Calculated properties

Task: estimate the PET-MAD-S 1.6 (machine-learned potential) result for rock-salt LiH.
Answer: E_f -0.45 eV/atom
When it is measured, the formation enthalpy is -91 kJ/mol (NaCl type, 298 K).

Q: What does PET-OMAD-S (machine-learned potential) give for RbLaTa2O7 (P4/mmm) (+2% biaxial strain in the (110) plane)?
A: The strain energy is 4.865 meV atom⁻¹ and the mean in-plane stress σ_∥ (positive = tensile) is 2.454 GPa.

Task: estimate the DFT-LDA result for Mo2SSe3 (P3m1).
Answer: average volume per atom 18.7 Å3/atom

Q: What does MACE-MPA-0 (machine-learned potential) give for Co₂RhIr (P2/m) (remark: without LO-TO splitting)?
A: The highest-frequency Γ mode without LO–TO splitting is 228 cm-1.

Task: estimate the SevenNet-l3i5 (machine-learned potential) result for YAgCs₂Cl₆ (Fm-3m) ((001) biaxial strain, ε_∥ = +2%, ε_⊥ = 0).
Answer: strain energy 3.515 meV atom⁻¹ and mean in-plane stress σ_∥ (positive = tensile) 0.810 GPa

Q: What does GGA-PBE give for wurtzite MgTe ((11-20) biaxial strain, ε_∥ = +2.4%, ε_⊥ = 0)?
A: The lowest zone-center optical phonon frequency (negative if imaginary) is 42.35 cm-1, the mean high-frequency relative permittivity is 5.491 and the orientationally averaged refractive index in the long-wavelength limit is 2.343.

Task: estimate the GGA-PBEsol result for V₃NbO₈ (P2/m) (+1.2% [100]/[010] shear strain).
Answer: average DOS within approximately ±0.4 eV of the Fermi level 0.495 states/eV per atom, DOS spin polarization near E_F 82.55 %, largest local spin magnetic moment μ_spin 1.062 μ_B, strain energy 0.522 meV atom⁻¹ and shear stress σ_s 1.369 GPa

Q: What does GGA-PBEsol give for Ta2Si3Ge (Amm2)?
A: The average DOS within approximately ±0.2 eV of the Fermi level is 0.280 states/eV per atom.

Task: estimate the PBE+D3(BJ) result for MoTiS₃Se (P3m1).
Answer: average volume per atom 18.3 Å3/atom

Q: What does rev-vdW-DF2 give for SnMgS2 (P4mm)?
A: The a is 4.908 Å, the c-axis length is 4.054 Å, the crystal density is 3.522 g cm⁻³ and the mean distance to the closest neighbouring atom is 2.552 Å.

Q: What does GGA-PBEsol give for Ir6TaGeSi (P-6)?
A: The E_f is -0.24 eV/atom.

Task: estimate the DFT-LDA result for CaCuP (P63/mmc) (+1.5% uniaxial strain along [0001]).
Answer: average DOS within approximately ±0.2 eV of the Fermi level 0.175 states/eV per atom

Q: What does r2SCAN meta-GGA give for SrAs₂O₆ (P-31m)?
A: The calculated band gap is 4.33 eV.

Task: estimate the GGA-PBE result for SnSi4Ge5 (R3m) (-2% biaxial strain in the (11-20) plane).
Answer: strain energy 8.981 meV atom⁻¹ and mean in-plane stress σ_∥ (positive = tensile) -2.982 GPa

Task: estimate the HSE06@PBE result for BaSeS (Cc).
Answer: calculated minimum direct band gap 1.978 eV

Q: What does SevenNet-0 (machine-learned potential) give for SnSiO₄ (C2) (+1.6% axial strain in the [010] direction)?
A: The average volume per atom is 19.2 Å3/atom.